First-principles data

Within r2SCAN+U, Mn2CrO4 (P-1) is found to have a theoretical minimum direct band gap of 1.00 eV.
Within r2SCAN+U shifted to the HSE06 gap, Na$_{3}$Cr$_{3}$MoO$_{8}$ (C2/m) is found to have a n (λ = 589 nm, E nearly ⊥ ab) of 1.98, a principal refractive index at 589 nm (4° from a) of 2.28 and an index of refraction along b at a wavelength of 589 nm of 2.29.